Computed values

compound  space group  case  method  remark  average outward relaxation of the first-neighbor shell around the defect [angstrom]  largest atomic shift in the host crystal [angstrom]
monoclinic Mo1 Pd1 Se6 Zr1  Cm  neutral vacant selenium site (site 5 of 6), cell size N_atoms = 27  r2SCAN+rVV10  -  0.077  0.197
hexagonal Al1 Au1 Hf1  P6_3/mmc  neutral vacant hafnium site, cell size N_atoms = 36  r²SCAN  doubtful: the cell's symmetry or starting geometry may have kept it from a lower structure  -0.121  0.455
monoclinic La3 Ni8 Sn1  Cm  neutral vacant nickel site (site 1 of 4), cell size N_atoms = 36  r²SCAN  -  0.168  0.857
monoclinic La2 Sc1 Y1  Cm  neutral vacant lanthanum site (site 2 of 2), cell size N_atoms = 36  GGA-PBEsol  -  -0.024  0.251
monoclinic Al1 As2 Ga5 Sb4  Pm  neutral vacant antimony site (site 3 of 4), cell size N_atoms = 24  r²SCAN  -  -0.143  0.418
orthorhombic Co2 Hf3 Ni2 Si5  Pmm2  neutral vacant hafnium site (site 2 of 2), cell size N_atoms = 24  r²SCAN  -  -0.240  0.963
tetragonal Co1 La1 Sr1 Y2  P4/mmm  neutral vacant strontium site, cell size N_atoms = 30  r²SCAN  -  -0.069  0.163
cubic AgAt (silver astatide)  F-43m  neutral vacant silver site, cell size N_atoms = 32  r²SCAN  -  -0.182  0.182
rhombohedral Cu3 Rh1 Zr4  R-3m  neutral copper on the zirconium site (8-fold site), cell size N_atoms = 32  r²SCAN  -  -0.063  0.298
tetragonal Cu1 Pd1 Sn1  I4/mmm  neutral tin on the palladium site, cell size N_atoms = 30  r²SCAN  -  0.140  0.213
hexagonal N2 Si1 Ti3  P6_3/mmc  neutral vacant titanium site (3-fold site), cell size N_atoms = 48  r²SCAN  -  0.055  0.121
monoclinic Ru1 Ta11  C2/m  neutral vacant tantalum site (site 4 of 5), cell size N_atoms = 24  r²SCAN  -  -0.106  0.116